Calculated properties

initially bare WO3(001) (monoclinic phase), 2.8 O/nm² exchanged, 2 Br in for every O out, reaction O(surface) + Br2(g) → 2 Br(surface) + 1/2 O2(g), 1.08 nm² surface cell; HSE06//r2SCAN+rVV10 (remark: not checked against measurements); mean reaction energy (from zero up to this coverage): 1.35 eV
tetragonal rutile SnO2, Co_Sn, charge +1, spin 1, about C2v symmetry, nucleus: Co with 6 O at 1.81 to 1.99 Å, part of the defect and with the most spin; HSE06 (remark: the ground state is unsure); net spin on the atom (in its Voronoi cell): 0.997 electrons; net s spin on the atom (in its PAW sphere): 0.003 electrons; net p spin on the atom (in its PAW sphere): 0.003 electrons; net d spin on the atom (in its PAW sphere): 0.978 electrons
monoclinic ZrO2 (P21/c), Al on Zr's site next to Ta on Zr's site, charge +1, spin 1/2, about C1 symmetry, nucleus: O with 3 Zr at 2.04 to 2.18 Å, 2.98 Å from the atom with the most spin; DD-PBE0 on HSE06 geometries (remark: a lower, rearranged state exists); isotropic ¹⁷O hyperfine coupling a: -2.81 MHz; axial ¹⁷O hyperfine coupling b (A∥ = a + 2b): -3.64 MHz; quadrupole coupling eQVzz/h of ¹⁷O: -0.91 MHz; net spin on the atom (in its Voronoi cell): 0.020 electrons
Si3N4 on the polar faces of GaN, Ga atom (bonded to 4 N at 1.92 to 1.93 Å; 1.9 Å from the defect's centre; 1.5 Å into the GaN from the interface at the N face (000-1) of GaN) at an N dangling bond (backed by three Ga) (charge 0; spin moment 1 μB; 1.0 Å into the GaN from the interface at the N face (000-1) of GaN) in a stack; HSE06 ΔSCF (remark: atoms' shifts narrowly missed their lab check; one small model of the interface; the mean of any spin-split line); core-level Ga 2p binding-energy shift (relative to the mean line inside the GaN without the defect): 0.28 eV
bare, unpassivated (10-10) AlN, surface N atom (bonded to 3 Al, and to Al of the adsorbate; level with the adsorbate-free surface's top heavy atom) beside reacted AlMe2(OiPr) (split into C4H10AlO (on Al and N) and CH3 (on Al)), coverage 0.59 × 10¹⁴ cm⁻²; r2SCAN ΔSCF on r2SCAN+rVV10 geometries (remark: its lab check passed, but had no case like this; other products may be lower); core-level N 1s binding energy (from the vacuum level of the adsorbate-free surface, calibrated to one measured line): 401.07 eV; core-level N 1s binding-energy shift (relative to the substrate's own line): -0.04 eV; initial-state part of the N 1s shift (relative to the substrate's own line): -0.16 eV; final-state (screening) part of the N 1s shift (relative to the substrate's own line): 0.12 eV
alpha-quartz GeO2 (P3121), V_Ge, M_tot = 0 μ_B at q = 0, M_tot = 1 μ_B at q = -1, metastable state at q = 0; r2SCAN (remark: a lower electronic state was found; it has rearranged away from the named sites; one charge is never the lowest (negative U); one vibration describes it poorly; from an extrapolated curve; such barriers missed their lab check, and real ones can be far lower); classical capture barrier from the configuration-coordinate curves (electron capture at charge 0): 1.17 eV; Marcus capture barrier (electron capture at charge 0): 0.17 eV; Marcus capture barrier (hole capture at charge -1): 0.02 eV
aqueous [Ru(C3H2O4)2(H2O)2]²⁻, octahedral, singlet, ligand bound by 4 carboxyl O; ligand, in any protonation state: malonate; B3LYP-D4/C-PCM with no outer waters; highest harmonic wavenumber: 3809 cm-1
W_3/TiO2(110) (rutile, clean surface), lowest-energy isomer identified, without surface reaction; r2SCAN+rVV10 (remark: this method missed its lab check; rests on an intact structure that is metastable against reacting with the surface; depends on the slab's thickness); binding energy per atom against isolated adatoms (positive if bound): 1.16 eV; energy to detach one atom as an isolated adatom: 1.79 eV; energy per atom relative to the bulk metal: 3.27 eV; binding energy per atom against free atoms (positive if bound): 5.08 eV